C₂₀H₂₄CuN₁₈O₈ [P1̄] by r2SCAN+rVV10 => me* (DOS) 11 m_e, CB effective density of states at 300 K 9.8e+20 cm^-3, spacing of the two lowest conduction bands in the spin channel of the CBM 1.88 eV, spin splitting between the conduction band edges 1.90 eV, hole DOS effective mass 13 m_e, Nv at 300 K 1.1e+21 cm^-3
BaF₆S [C2] by HSE06 => calculated Eg^dir 6.22 eV, calculated energy gap including spin-orbit interaction 6.05 eV
caesium silver bismuth chloride double perovskite by r2SCAN+rVV10 shifted to the HSE06 gap => direct absorption onset at α = 10 μm⁻¹ 3.83 eV, direct absorption coefficient at 589 nm 0.00 per μm, maximum theoretical PV efficiency for a 0.5-micrometer-thick absorber (direct absorption only) 0.1 %
FeO₆SbY [P312] by HSE06 => calculated Eg^dir 1.88 eV, calculated energy gap including spin-orbit interaction 1.74 eV
F₇MnRbZr [Cmcm] by r2SCAN+U => average Bader charge of Rb 0.93 e, average Bader charge of Mn 1.69 e, average Bader charge of Zr 2.88 e, average Bader charge of F -0.79 e
EuZn2Ge2 [I4/mmm] by r2SCAN => Fermi-level density of states 0.29 per eV per atom
GaRu₂Y₅ [I4/mcm] by r2SCAN => E_form -0.4 eV per atom
MgPtAs [F-43m] by r2SCAN => Pt 5d partial density of states at the Fermi level per eV per Pt atom 0.37, As 4s partial density of states at the Fermi level per eV per As atom 0.020, As 4p partial density of states at the Fermi level per eV per As atom 0.69
HfNZr₂ [Immm] by r2SCAN => second-order elastic constant C44 89.7 GPa, second-order elastic constant C55 14.8 GPa, second-order elastic constant C66 78.9 GPa
LaMg₁₇Y [R3m] by r2SCAN => lanthanum electric field gradient (Vzz) 0.04 ×10²¹ V/m², yttrium electric field gradient (Vzz) 0.28 ×10²¹ V/m², quadrupole asymmetry parameter for yttrium 0.00
NaP₅ [Pnma] by r2SCAN => energy separation between the two highest valence bands 0.00 eV
Gd₂S₅U [Pnma] by HSE06 => calculated electronic band gap 1.6 eV
barium titanium oxide (BaTiO₃) [P3̄m1] by r2SCAN => Ba 5p orbital occupancy per atom 5.9, occupied Ba 5p band center relative to the valence band maximum -10.40 eV, Ti 3d orbital occupancy per atom 2.0, occupied Ti 3d band center relative to the valence band maximum -3.09 eV, O 2p orbital occupancy per atom 5.1, occupied O 2p band center relative to the valence band maximum -2.08 eV
O₈PuSrTe₂ [C2/m] by r2SCAN+rVV10 => E_form -2.1 eV per atom
CaCu₆Sb₂ [P4/mmm] by r2SCAN => unscreened free-carrier plasma energy ħω_p 5.33 eV, smallest eigenvalue of the unscreened plasma frequency tensor 5.07 eV, energy of the lowest-lying plasmon 13.69 eV, −Re(ε)/Im(ε) at a wavelength of 633 nm 0.40, fraction of incident sunlight absorbed by an opaque specimen 40 %, daylight transmittance of a 10 nm film 40 %
gadolinium disilicate (Gd₂Si₂O₇) [Pnma] by r2SCAN => O 2p orbital occupancy per atom 5.0, occupied O 2p band center relative to the valence band maximum -2.26 eV